Computed values

SOGGA run on orthorhombic ordered Hf0.5Ti0.5Mo3 in Cmmm, no. 65 finished: density of states within about 0.2 eV of the Fermi level = 0.773 states/eV per atom
HISS run on rhombohedral InB3As2Sb2 in R3m, no. 160 (remark: doubtful) finished: calculated smallest direct gap = 0.540 eV